Simulation summary

Compound	Symmetry	System	Method	Remark	Result
RhPt8Al2	C2/m	(001) surface, 11.8 Å film	r2SCAN	-	electronic density of states near the Fermi level (within about 0.2 eV) 0.788 states/eV per atom
L12 ZrPt3	Pm-3m	(111) surface, 9.2 Å film	HSE06	doubtful	electronic density of states near the Fermi level (within about 0.2 eV) 0.392 states/eV per atom
Cu₆Al	No. 166	(112̄0) slab, 3.9 Å thick	HISS	-	electronic density of states near the Fermi level (within about 0.2 eV) 0.279 states/eV per atom
Ta2Nb2Ru	I4/mmm	-	r2SCAN	-	electronic density of states near the Fermi level (within about 0.2 eV) 0.572 states/eV per atom
Al₄Si	No. 87	(110) slab, 13.2 Å thick	HSE06	-	electronic density of states near the Fermi level (within about 0.2 eV) 0.356 states/eV per atom
ordered Mn₂Ga₀.₅Al₂.₅	No. 12	(100) slab, 5.9 Å thick	r2SCAN	-	electronic density of states near the Fermi level (within about 0.2 eV) 0.456 states/eV per atom; spin polarisation of the electronic states near the Fermi level -9.05 %; highest spin moment of any atom 4.072 μB
YAu₂Ga₂	No. 139	(100) slab, 7.9 Å thick	PBEsol	-	electronic density of states near the Fermi level (within about 0.2 eV) 0.605 states/eV per atom
Pd₂Au₄In₃	-	(001) slab, thickness ≈ 8 Å, indices referred to the ordered cell, Ga substituted for the outermost In	WC	-	electronic density of states near the Fermi level (within about 0.2 eV) 0.315 states/eV per atom
VNbCSn	No. 187	-	HSE12	-	electronic density of states near the Fermi level (within about 0.2 eV) 0.389 states/eV per atom
Pt₆Ni₂Al	-	(001) slab, thickness ≈ 8 Å, indices referred to the ordered cell, Rh substituted for the outermost Pt	HSE06	-	electronic density of states near the Fermi level (within about 0.2 eV) 0.744 states/eV per atom
ScNi₂Cu₄	No. 139	(101) slab, 7.4 Å thick	r2SCAN	-	electronic density of states near the Fermi level (within about 0.2 eV) 0.641 states/eV per atom
HfTi₂C₂	No. 166	(112̄0) slab, 7.9 Å thick	SOGGA	-	electronic density of states near the Fermi level (within about 0.2 eV) 0.713 states/eV per atom
BaZnAlSi₂	No. 119	(100) slab, 4.4 Å thick	PBEsol+D3(BJ)	-	electronic density of states near the Fermi level (within about 0.2 eV) 0.703 states/eV per atom
YZn₃	No. 62	(001) slab, 5.0 Å thick	PBEsol	-	electronic density of states near the Fermi level (within about 0.2 eV) 0.914 states/eV per atom
LaIr	No. 194	(101̄0) slab, 15.4 Å thick	HSE06	-	electronic density of states near the Fermi level (within about 0.2 eV) 0.381 states/eV per atom
YNi₄GaAl₂	No. 166	-	r2SCAN	-	electronic density of states near the Fermi level (within about 0.2 eV) 0.376 states/eV per atom
Ti₂CuAl₃	No. 194	(101̄0) slab, 8.9 Å thick	r²SCAN+D3(BJ)	-	electronic density of states near the Fermi level (within about 0.2 eV) 0.622 states/eV per atom; spin polarisation of the electronic states near the Fermi level -14.72 %; highest spin moment of any atom 0.892 μB
Pd₆AuSb₂	No. 12	(010) slab, 8.3 Å thick	mBEEF	-	electronic density of states near the Fermi level (within about 0.2 eV) 0.484 states/eV per atom
NiCuAl	Cmcm	(001) surface, 3.8 Å film	HSE12s	doubtful	electronic density of states near the Fermi level (within about 0.2 eV) 0.373 states/eV per atom
Sr2Au3Ag	Cm	(010) surface, 9.4 Å film	r²SCAN+SOC	-	electronic density of states near the Fermi level (within about 0.2 eV) 0.368 states/eV per atom
Ti₃InN	No. 12	(010) slab, 4.1 Å thick	r2SCAN	-	electronic density of states near the Fermi level (within about 0.2 eV) 0.996 states/eV per atom
Au₆AgIn₂	-	(100) slab, roughly 9 angstroms thick	HSE06	-	electronic density of states near the Fermi level (within about 0.2 eV) 0.267 states/eV per atom
Ba₃O	No. 67	(110) slab, 9.0 Å thick	PBEsol	-	electronic density of states near the Fermi level (within about 0.2 eV) 1.276 states/eV per atom
LaIrGeN	P4/nmm	(100) surface, 12.1 Å film	r²SCAN+SOC	-	electronic density of states near the Fermi level (within about 0.2 eV) 0.278 states/eV per atom